{"formula": "Ag2CdGeTe4(001) surface", "sg": "No. 121", "xc": "r2SCAN", "γ_surf [J m-2]": 0.22}
{"formula": "Zr4GeSb7", "sg": "Pm", "case": "(210) surface", "xc": "r2SCAN", "γ_surf [J m-2]": 0.93}
{"formula": "SrRh2Ge2(001) surface", "sg": "No. 139", "xc": "r2SCAN", "γ_surf [J m-2]": 0.97}
{"formula": "Pd2Sb", "sg": "Cmc21", "case": "(130) surface", "xc": "r2SCAN", "γ_surf [J m-2]": 0.93}
{"formula": "Fe21Al2B6(100) surface", "sg": "No. 225", "xc": "r2SCAN", "γ_surf [J m-2]": 2.55}
{"formula": "HgZn2Te3(132) surface", "sg": "No. 44", "xc": "r2SCAN", "γ_surf [J m-2]": 0.25}
{"formula": "G-lanthanum disilicate(102) surface", "sg": "No. 14", "xc": "r2SCAN", "γ_surf [J m-2]": 1.03}
{"formula": "TaSb3O7(110) surface", "sg": "No. 2", "xc": "r²SCAN+rVV10", "γ_surf [J m-2]": 0.45}
{"formula": "Hf3BeN(130) surface", "sg": "No. 63", "xc": "r2SCAN", "γ_surf [J m-2]": 2.08}
{"formula": "Mg2Ge3O8(110) surface", "sg": "No. 212", "xc": "r2SCAN", "γ_surf [J m-2]": 1.47}
{"formula": "NiMnF6(0001) surface", "sg": "No. 148", "xc": "r²SCAN+U", "γ_surf [J m-2]": 0.61}
{"formula": "YMg4Pd", "sg": "Pmma", "case": "(100) surface", "xc": "r2SCAN", "γ_surf [J m-2]": 0.98}
{"formula": "Ti2MoAu(103) surface", "sg": "No. 123", "xc": "r2SCAN", "γ_surf [J m-2]": 2.17}
{"formula": "Fe8Al(110) surface", "sg": "No. 139", "xc": "r2SCAN", "γ_surf [J m-2]": 2.27}
{"formula": "PrGaO3", "sg": "Pnma", "case": "(100) surface", "xc": "r2SCAN", "γ_surf [J m-2]": 1.40}
{"formula": "CsCu3O2", "sg": "P-3m1", "case": "(0001) surface", "xc": "r2SCAN", "γ_surf [J m-2]": 0.29}
{"formula": "LiScW2O8 (lithium scandium tungstate)", "sg": "No. 15", "case": "(110) surface", "xc": "r²SCAN+rVV10", "γ_surf [J m-2]": 0.85}
{"formula": "Bi8S3(0001) surface", "sg": "No. 166", "xc": "r2SCAN", "γ_surf [J m-2]": 0.12}
{"formula": "stannite-type CFTSe(001) surface", "xc": "r2SCAN", "γ_surf [J m-2]": 0.33}
{"formula": "Ag3Hg2In3Te8(001) surface", "sg": "No. 81", "xc": "r2SCAN", "γ_surf [J m-2]": 0.13}
{"formula": "SmGaSb2(041) surface", "sg": "No. 20", "xc": "r2SCAN", "γ_surf [J m-2]": 0.73}
{"formula": "Cu2MgGeTeSe3(001) surface", "sg": "No. 8", "xc": "r2SCAN", "remark": "may be polar", "γ_surf [J m-2]": 0.82}
{"formula": "Sr2Au5Zn5(120) surface", "sg": "No. 47", "xc": "r2SCAN", "γ_surf [J m-2]": 0.84}
{"formula": "Mn8Co(301) surface", "sg": "No. 139", "xc": "r2SCAN", "γ_surf [J m-2]": 1.66}
{"formula": "Hf2(CN2)N2(01-11) surface", "sg": "No. 164", "xc": "r²SCAN+rVV10", "γ_surf [J m-2]": 1.22}
{"formula": "β-europium orthosilicate(001) surface", "xc": "r2SCAN", "γ_surf [J m-2]": 0.78}
{"formula": "keithconnite (Pd20Te7)", "case": "(11-23) surface", "xc": "r²SCAN+rVV10", "γ_surf [J m-2]": 1.23}
{"formula": "Ca7Tl3O2(001) surface", "sg": "No. 65", "xc": "r²SCAN+rVV10", "γ_surf [J m-2]": 0.97}
{"formula": "ordered Ta0.5Nb0.5ON(110) surface", "sg": "No. 12", "xc": "r2SCAN", "γ_surf [J m-2]": 0.94}
{"formula": "Y3ZrO(001) surface", "sg": "No. 123", "xc": "r²SCAN+rVV10", "γ_surf [J m-2]": 1.27}
{"formula": "CaLaCrTiO6(10-1) surface", "sg": "No. 7", "xc": "r²SCAN+U", "γ_surf [J m-2]": 1.51}
{"formula": "In4C3", "sg": "R-3m", "case": "(0001) surface", "xc": "r2SCAN", "γ_surf [J m-2]": 0.43}